Computed values

compound	symmetry	method	remark	result
cubic Lu₂Ti₂O₇(100) contacted by cubic TiRu(100)	-	r²SCAN+rVV10 with HSE06 band edges	this method failed a lab check: a barrier's change between two metals on one substrate	electron barrier 1.14 eV; hole barrier 3.13 eV
hexagonal MoSe₂(0001)/cubic K₂SiF₆(111)	-	r²SCAN+rVV10 with HSE06 band edges	-	valence offset (film less substrate) 4.50 eV; conduction offset (film less substrate) -4.31 eV
orthorhombic LiC(101) on a cubic Si(100) substrate, lattice match 3	-	r²SCAN+rVV10	-	work of separation 1.00 J/m²; shortest distance across 1.86 Å; interface dipole -2.74 eV
tetragonal BaTiO₃(100) on a tetragonal AlInAs₂(100) [zincblende (110)] substrate	-	r²SCAN+rVV10	-	work of separation 0.872 J/m²; shortest distance across 1.84 Å; interface dipole -0.890 eV
Fm-3m Al(100) on C2/m Ga2O3(100)	-	r²SCAN+rVV10	this method failed a lab check: work of separation	work of separation 0.643 J/m²
orthorhombic NiSi(011) on a tetragonal AgGaS₂(101) substrate	-	r²SCAN+rVV10	this method failed a lab check: work of separation	work of separation 1.47 J/m²
tetragonal Cu₂CdGeSe₄(001) contacted by tetragonal PdHg(101)	-	r²SCAN+rVV10 with HSE06 band edges	this method failed a lab check: a barrier's change between two metals on one substrate	electron barrier 0.0195 eV; hole barrier 0.808 eV
α-Al(100) on an orthorhombic BaZnOS(010) substrate	-	r²SCAN+rVV10	this method failed a lab check: work of separation	work of separation 0.513 J/m²
cubic RuS₂(100) contacted by α-Al(100)	-	r²SCAN+rVV10 with HSE06 band edges	this method failed a lab check: a barrier's change between two metals on one substrate	electron barrier 0.120 eV; hole barrier 1.63 eV
Pr₃Rh₂Tl₃	P6̄2m, No. 189	r2SCAN meta-GGA	-	shear modulus 27 GPa; Young's modulus 73 GPa
marcasite-type NiSb₂(010) on a trigonal HfS₂(0001) substrate	-	r²SCAN+rVV10	this method failed a lab check: work of separation	work of separation 0.300 J/m²
cubic PbTe(110) contacted by cubic YB₆(110)	-	r²SCAN+rVV10 with HSE06 band edges	this method failed a lab check: a barrier's change between two metals on one substrate	hole barrier 0.817 eV
MAX-phase Ti₂AlN(0001) on a cubic ZnAl₂O₄(111) substrate	-	r²SCAN+rVV10	-	shortest distance across 2.07 Å
tetragonal FePt(001) on a cubic Cu₃TaS₄(100) substrate	-	r²SCAN+rVV10	this method failed a lab check: work of separation	work of separation 1.77 J/m²
bcc Na(111) on a cubic VH₂(111) substrate	-	r²SCAN+rVV10	-	work of separation 0.824 J/m²; shortest distance across 2.24 Å; contact potential -1.86 eV
cubic ZrO₂(110) on a cubic Sc₂O₃(110) substrate	-	r²SCAN+rVV10	-	work of separation 3.18 J/m²; shortest distance across 2.05 Å; interface dipole 0.912 eV
TaSi₃/Al₂O₃ gate stack	-	r2SCAN meta-GGA	a learned potential made the glass	work function of the parted electrode 4.62 eV; unrelaxed work of separation 1.29 J/m²
P63/mmc ScTe(10-10) on P-3m1 CaMg2Bi2(0001)	-	r²SCAN+rVV10 with HSE06 band edges	this method failed a lab check: a barrier's change between two metals on one substrate	electron barrier 0.648 eV
cubic RbBr(100) on a rhombohedral IrF₃(101̄1) substrate	-	r²SCAN+rVV10	-	work of separation 0.627 J/m²; shortest distance across 2.44 Å; interface dipole -4.10 eV
Pm-3m ScAl3(100) on P-42m AgIn5Se8(001)	-	r²SCAN+rVV10	this method failed a lab check: work of separation	work of separation 1.26 J/m²
rhombohedral Ba₂NF(101̄4) on a tetragonal InGaP₂(001) [zincblende (100)] substrate	-	r²SCAN+rVV10	-	work of separation 1.29 J/m²; shortest distance across 1.84 Å; interface dipole -2.11 eV
phosphorene on HfNI	-	r²SCAN+rVV10 with HSE06 band edges	-	electron barrier from the lower sheet into the upper 0.0509 eV
hexagonal Re(0001) on a face-centered cubic Ag(111) substrate, lattice match 2	-	r²SCAN+rVV10	-	work of separation 2.85 J/m²; shortest distance across 2.71 Å; contact potential 0.528 eV
Au(111) on W2C(101) (ζ-Fe2N structure)	-	r²SCAN+rVV10	-	work of separation 2.93 J/m²; work of adhesion (at most twice the metal's surface energy) 2.45 J/m²; contact angle 0 degrees; spacing 1.96 Å
InSe(0001) [P6₃/mmc] on a tetragonal CdGeAs₂(110) substrate	-	r²SCAN+rVV10	-	work of separation 0.213 J/m²; shortest distance across 3.42 Å; interface dipole -0.0102 eV
tetragonal ZrSiSe(001) on a γ-Sr₂GeSe₄(100) substrate	-	r²SCAN+rVV10	this method failed a lab check: work of separation	work of separation 0.326 J/m²
F-43m BAs(110) on Fm-3m PbSe(100)	-	r²SCAN+rVV10	-	work of separation 0.347 J/m²; shortest distance across 2.07 Å; interface dipole 0.470 eV
Pnnm RuSb2(110) on P31c Si3N4(10-10)	-	r²SCAN+rVV10 with HSE06 band edges	-	valence offset (film less substrate) 1.62 eV; conduction offset (film less substrate) -4.01 eV
tetragonal Ba₂ZnN₂(001)/tetragonal SnO₂(110), lattice match 2	-	r²SCAN+rVV10 with HSE06 band edges	-	valence offset (film less substrate) 3.23 eV; conduction offset (film less substrate) 1.56 eV
SrTiO3/SrGeO3 on LSAT(001)	-	a dielectric-dependent hybrid + SOC	this method failed a lab check: barrier for electrons	electron barrier from the first layer into the second -1.30 eV
Pm-3m HfIr3(100) on P-4m2 CdZnTe2(001) [zincblende (100)]	-	r²SCAN+rVV10 with HSE06 band edges	this method failed a lab check: a barrier's change between two metals on one substrate	electron barrier 1.05 eV; hole barrier 0.482 eV
hcp Er(0001) on a monoclinic Y₂Si₂O₇(010) substrate	-	r²SCAN+rVV10	this method failed a lab check: work of separation	work of separation 1.80 J/m²